DFT results

Task: estimate the DFT (r2SCAN) result for LaAuZnGa2 (I-4m2).
Answer: D_calc 8.909 g/cm3, mean nearest-neighbour distance 2.699 angstrom, a 4.369 angstrom, cell length c 10.56 angstrom and average distance from the Au site to its 4 nearest neighbors 2.592 angstrom

Task: estimate the DFT (r2SCAN) result for AlGeS2 (R-3m).
Answer: D_calc 3.438 g/cm3, mean nearest-neighbour distance 2.425 angstrom, a 3.430 angstrom, cell length c 23.29 angstrom and average distance from the Ge site to its 2 nearest neighbors 2.564 angstrom

Q: What does DFT (r2SCAN) give for Mg2GaSbN4 (Pmn21)?
A: The D_calc is 4.789 g/cm3, the mean nearest-neighbour distance is 1.988 angstrom, the a is 6.550 angstrom, the cell length b is 5.871 angstrom, the cell length c is 5.340 angstrom and the mean separation ⟨d⟩ between gallium and its 4 closest neighbors is 1.963 angstrom.

Task: estimate the DFT-PBEsol result for NaClF2 (C2/m).
Answer: D_calc 2.380 g/cm3, mean nearest-neighbour distance 1.994 angstrom, a 6.462 angstrom, cell length b 3.717 angstrom, cell length c 5.772 angstrom and angle β between the conventional lattice vectors a and c 103.9 deg

In experiments on MgWO4 (P2/c), the density is 6.89 g/cm³.
Task: estimate the DFT (r2SCAN) result for magnesium tungstate (Cmcm).
Answer: D_calc 5.713 g/cm3, mean nearest-neighbour distance 1.826 angstrom, a 5.773 angstrom, cell length b 8.635 angstrom, cell length c 6.348 angstrom and average distance from the W site to its 4 nearest neighbors 1.790 angstrom

Task: estimate the DFT (r2SCAN) result for YCuOTe (P4/nmm).
Answer: D_calc 6.605 g/cm3, mean nearest-neighbour distance 2.454 angstrom, a 3.982 angstrom, cell length c 9.386 angstrom and average distance from the Y site to its 4 nearest neighbors 2.260 angstrom

Q: What does DFT (r2SCAN) give for ordered PtSe0.75S0.25 (I-42m)?
A: The D_calc is 10.43 g/cm3, the mean nearest-neighbour distance is 2.385 angstrom, the a is 5.127 angstrom, the cell length c is 12.72 angstrom, the mean separation ⟨d⟩ between sulfur and its 4 closest neighbors is 2.361 angstrom and the mean separation ⟨d⟩ between selenium and its 4 closest neighbors is 2.428 angstrom.

Task: estimate the DFT (r2SCAN) result for Na5NCl2 (R-3m).
Answer: D_calc 1.999 g/cm3, mean nearest-neighbour distance 2.573 angstrom, a 4.233 angstrom, cell length c 32.10 angstrom and average distance from the Na site to its first coordination shell 2.621 angstrom

Q: What does DFT (r2SCAN) give for TlPbTeBr (R3m)?
A: The D_calc is 7.040 g/cm3, the mean nearest-neighbour distance is 3.251 angstrom, the a is 4.566 angstrom, the cell length c is 24.27 angstrom and the average distance from the Br site to its 6 nearest neighbors is 3.365 angstrom.

Q: What does DFT-PBEsol give for CdGa2Te2Se2 (C2)?
A: The D_calc is 5.562 g/cm3, the mean nearest-neighbour distance is 2.521 angstrom, the a is 8.261 angstrom, the cell length b is 11.18 angstrom, the cell length c is 5.894 angstrom and the angle β between the conventional lattice vectors a and c is 133.2 deg.

Task: estimate the DFT (r2SCAN) result for YCuC2 (Amm2).
Answer: D_calc 5.843 g/cm3, mean nearest-neighbour distance 1.841 angstrom, a 3.568 angstrom, cell length b 4.506 angstrom, cell length c 6.240 angstrom and average distance from the Cu site to its 4 nearest neighbors 2.010 angstrom

Q: What does DFT-PBEsol give for TaRuN2 (Pmma)?
A: The D_calc is 12.86 g/cm3, the mean nearest-neighbour distance is 2.171 angstrom, the a is 5.745 angstrom, the cell length b is 2.867 angstrom, the cell length c is 4.862 angstrom and the average distance from the Ru site to its 6 nearest neighbors is 2.190 angstrom.